Crystal	Symmetry	System	Method	Interatomic distance of the Fe-Fe neighbours stretched most by the load at 0% strain in shear [Å]	Interatomic distance of the Fe-Fe neighbours stretched most by the load at 1.4% strain in shear [Å]	Interatomic distance of the Fe-Fe neighbours stretched most by the load at 3.5% strain in shear [Å]	Interatomic distance of the Fe-Fe neighbours stretched most by the load at 7% strain in shear [Å]	Interatomic distance of the Fe-Fe neighbours stretched most by the load at 10.5% strain in shear [Å]	Interatomic distance of the Fe-Fe neighbours stretched most by the load at 14% strain in shear [Å]
iron (Fe)	Im-3m	under (110)[1-11] shear, all other stress components relaxed	DFT (PBEsol)	2.788	2.807	2.837	2.890	2.948	3.010